GFN1-xTB (tight binding) predicts that InAl<sub>4</sub>P<sub>4</sub>As (R3m) (uniaxial strain ∥ [1-100]: +1%) has a strain energy of 0.589 meV atom⁻¹ and a uniaxial stress (tension positive) of 0.851 GPa. DFT (PBEsol) gives Zn3In2O6 (R3m) (+3% biaxial strain in the (0001) plane, other dimensions held) a strain energy of 24.04 meV atom⁻¹ and an average of the two in-plane principal stresses (tension taken as positive) of 9.355 GPa. r2SCAN meta-GGA gives rock-salt indium nitride (uniaxial strain ∥ [110]: -3%) a strain energy of 10.98 meV atom⁻¹ and a uniaxial stress (tension positive) of -9.524 GPa. DFT-LDA gives magnesium cyanamide (MgCN<sub>2</sub>) (R-3m) (uniaxial [0001] strain of +1%, laterally clamped) a strain energy of 1.070 meV atom⁻¹ and a uniaxial stress (tension positive) of 4.114 GPa. DFT (PBEsol) predicts that ordered Ga<sub>0.25</sub>In<sub>0.75</sub>As (P-3m1) (+3% [1-100]/[0001] shear strain) has a strain energy of 2.270 meV atom⁻¹ and a shear component of the stress tensor of 0.958 GPa. PBEsol+SOC gives KIrS<sub>2</sub> (R3m) (uniaxial strain ∥ [0001]: +3%) a strain energy of 4.414 meV atom⁻¹ and a uniaxial stress (tension positive) of 2.354 GPa. r2SCAN meta-GGA predicts that ordered HgSe<sub>0.8</sub>Te<sub>0.2</sub> (R3m) (uniaxial [0001] strain of +2.4%, laterally clamped) has a strain energy of 4.127 meV atom⁻¹ and a uniaxial stress (tension positive) of 1.778 GPa. rev-vdW-DF2 gives zirconium trisulfide (ZrS<sub>3</sub>) (P2<sub>1</sub>/m) (uniaxial strain ∥ [100]: +2.25%) a strain energy of 3.083 meV atom⁻¹ and a uniaxial stress (tension positive) of 2.048 GPa. rigid-ion Morse (force field) gives layered perovskite strontium orthotitanate (+1.5% [100]/[001] shear strain) a strain energy of 0.472 meV atom⁻¹ and a shear component of the stress tensor of 0.730 GPa. DFT (PBEsol) gives Li4RaSb2 (R-3m) (+0.5% biaxial strain in the (0001) plane) a strain energy of 0.308 meV atom⁻¹ and an average of the two in-plane principal stresses (tension taken as positive) of 0.391 GPa. PET-OMat-S (machine-learned potential) predicts that IrSnTe (P2<sub>1</sub>/c) ((001) biaxial strain, ε = -4.5%) has a strain energy of 72.75 meV atom⁻¹ and an average of the two in-plane principal stresses (tension taken as positive) of -11.59 GPa. r²SCAN+D3(BJ) predicts that TeO3 (R-3c) (+1.6% uniaxial strain along [0001], other dimensions held) has a strain energy of 2.459 meV atom⁻¹ and a uniaxial stress (tension positive) of 4.878 GPa. r²SCAN+D3(BJ) gives SrCaHf<sub>2</sub>N<sub>4</sub> (P4mm) ((001) biaxial strain, ε = +0.8%) a strain energy of 1.400 meV atom⁻¹ and an average of the two in-plane principal stresses (tension taken as positive) of 1.741 GPa. PBEsol+D3 predicts that Ga3AlPAs3 (Pmm2) (-1.5% uniaxial strain along [010]) has a strain energy of 1.823 meV atom⁻¹ and a uniaxial stress (tension positive) of -1.790 GPa. PET-OMat-S (machine-learned potential) gives wurtzite aluminum phosphide (+1.6% biaxial (0001) strain at constant perpendicular cell length) a strain energy of 6.690 meV atom⁻¹ and an average of the two in-plane principal stresses (tension taken as positive) of 3.087 GPa. r²SCAN+D3(BJ) gives Hf<sub>2</sub>SnS<sub>4</sub>Se<sub>2</sub> (P-3m1) (+3.6% [0001]/[1-100] shear strain) a strain energy of 0.709 meV atom⁻¹ and a shear component of the stress tensor of 0.250 GPa. Stillinger-Weber (force field) predicts that CdZn4S2Te3 (R3m) (+0.8% biaxial strain in the (10-10) plane) has a strain energy of 1.214 meV atom⁻¹ and an average of the two in-plane principal stresses (tension taken as positive) of 0.925 GPa. r2SCAN meta-GGA gives Rb<sub>2</sub>GeF<sub>4</sub>Br<sub>2</sub> (I4/mmm) ((100) biaxial strain, ε = +1.5%) a strain energy of 1.149 meV atom⁻¹ and an average of the two in-plane principal stresses (tension taken as positive) of 0.480 GPa. rigid-ion Morse (force field) predicts that monocalcium aluminate (CaAl<sub>2</sub>O<sub>4</sub>) (P2<sub>1</sub>/m) (uniaxial strain ∥ [100]: -1.2%) has a strain energy of 1.563 meV atom⁻¹ and a uniaxial stress (tension positive) of -4.101 GPa. rVV10 predicts that Al4S4TeSe (Cm) (-4.5% biaxial strain in the (100) plane) has a strain energy of 43.01 meV atom⁻¹ and an average of the two in-plane principal stresses (tension taken as positive) of -6.755 GPa. SevenNet-0 (machine-learned potential) predicts that La3SnO (Pm-3m) (+1.6% biaxial strain in the (001) plane, other dimensions held) has a strain energy of 5.697 meV atom⁻¹ and an average of the two in-plane principal stresses (tension taken as positive) of 2.091 GPa. r2SCAN meta-GGA gives ordered SnS<sub>0.25</sub>Te<sub>0.75</sub> (R-3m) (uniaxial strain ∥ [11-20]: +2%) a strain energy of 1.737 meV atom⁻¹ and a uniaxial stress (tension positive) of 0.962 GPa. HSE06 hybrid DFT gives Si2CGe (P-4m2) (-1.5% uniaxial strain along [100]) a strain energy of 2.629 meV atom⁻¹ and a uniaxial stress (tension positive) of -3.699 GPa. r2SCAN meta-GGA predicts that beta-MoSi2 (P6222) (-2.4% biaxial strain in the (10-10) plane) has a strain energy of 26.56 meV atom⁻¹ and an average of the two in-plane principal stresses (tension taken as positive) of -13.83 GPa.